DFT results

Mn5Si3-type Y₅Si₃, dilute solid solution of vanadium / r2SCAN / solution energy of V on the Si site 1.15 eV / heat of solution of vanadium on the silicon sublattice at the solubility limit 1.15 eV / volume change per V atom substituting for Si 6.5 Å^3 / V–vacancy binding energy for V on the Si site 0.05 eV